Calculated properties

Crystal & System & Theory & Remark & Result \\
\hline
stack of two identically oriented BN monolayers gliding from the Ab Bc to the Ab Ca arrangement & under a vertical pressure of 4 GPa, sites lettered from the bottom, anions in capitals & rev-vdW-DF2 & not checked against measurements & interlayer shear strength 565 MPa \\
silicon & C interstitial defect complexed with a substitutional Zn atom, net spin 1 μB at charge -1 and 0 μB at charge -2, in a metastable form at charge -1 & HISS & the same atoms are lower as another defect; this method missed its lab check & (−1/−2) CTL above the VBM 1.25 eV; (−1/−2) CTL below the CBM 0.17 eV \\
the reaction Al(CH3)3* → Al(CH3)2* + CH3* on Al-terminated RuAl(100) precovered with 14.9 F per nm² & 1.07 nm² cell & harmonic transition-state theory on optB88-vdW//rev-vdW-DF2 & the same calculation in rev-vdW-DF2 missed its lab check on clean surfaces' barriers; the surface itself rearranges & log10(k_1/s⁻¹), forward step, T = 200 °C 5.6; log10(k_1/s⁻¹), forward step, T = 300 °C 6.6; log10(k_1/s⁻¹), forward step, T = 400 °C 7.2; log10 k_b (s⁻¹ per site, unit coverages) at 300 °C 2.8 \\
second intermediate in the aqueous cleavage of the Sc-N bond of ScCl2(H2O)-NHSc(OH)2(H2O) (a cluster model of ScN) by H2O2 (keeping its O-O bond) & 3 further explicit waters, etchant at 1 mol/L, a path on which the metal first binds the new group; at this point: with the bond whole and a new group other than water on the metal & ωB97M-V/SMD//B3LYP-D4 & - & Wiberg bond order (WBO) of the scandium–nitrogen bond to the leaving group 0.49; intrinsic atomic orbital (IAO) charge on the Sc center 1.18 e; net atomic charge of the leaving N from IAO population analysis -0.98 e \\
amorphous In-Ga-Zn oxide (In:Ga:Zn = 4:1:1) & In atom (bonded to 5 O; 2.60 Å from the defect) at interstitial H (charge +1; as a hydroxyl; nearest metals Zn at 2.5 Å, In at 2.6 Å, In at 2.6 Å, In at 3.3 Å and Zn at 3.4 Å) & HSE06 on r²SCAN geometries & such values missed their lab check, which had only other elements; a learned potential made the glass & nuclear quadrupole interaction constant C_Q(¹¹⁵In) 195 MHz \\
bare Ge(100), with buckled dimers (p(2×2)) & C atom (bonded to H and 2 C; one of 5 alike) of intact adsorbed aniline, coverage 0.78 per nm² & r²SCAN ΔSCF on r²SCAN+rVV10 geometries & not checked against measurements; less sure, as electrons probably drifted into a level that the hole pulls down & core-level C 1s binding-energy shift relative to C bonded to H and 2 C in gaseous aniline, a mean over 5 such atoms 0.04 eV; final-state (screening) part of the C 1s shift (relative to C bonded to H and 2 C in gaseous aniline, a mean over 5 such atoms) -1.66 eV \\
amorphous oxide of In and Zn in the atomic ratio 1:1 & O atom (bonded to 3 In; 3.55 Å from the defect) at an O vacancy (charge +2; the missing O was bonded to 4 In; nearest metals In at 2.2 Å, In at 2.3 Å, In at 2.4 Å, In at 2.8 Å and Zn at 3.2 Å) & HSE06 on r²SCAN geometries & such values missed their lab check; a learned potential made the glass & ¹⁷O quadrupolar coupling constant C_Q 5.01 MHz \\
beta-silicon nitride & substitutional Ti on the Si site complexed with substitutional P on the Si site, charge -2, spin 1/2, about C1 symmetry, nucleus: Ti with 4 N at 1.93 to 1.99 Å, part of the defect and with the most spin & DD-PBE0 on HSE06 geometries & transition-metal guests' couplings missed their lab check; the orbital term is left out, and may be large & dipolar hyperfine constant T for ⁴⁷Ti (A∥ = a_iso + 2T) -15.2 MHz \\